Computed values

Li2BaCd2SiGe in C2/m; r²SCAN (remark: doubtful: it includes the strain energy of another functional's geometry); enthalpy of mixing ΔH_mix from the R-3m end members Li2BaCd2Ge2 and Li2BaCd2Si2: 0.401 meV/atom